Simulation summary

Li3MgF2 (lithium magnesium fluoride) (R-3m) was studied in r²SCAN+rVV10, where its mass per unit volume equals 1.82 g/cm^3, its decomposition energy (negative if stable) equals 290 meV/atom, its energy of cohesion equals 3.27 eV per atom and its DOS at the Fermi level equals 0.09 per eV per atom.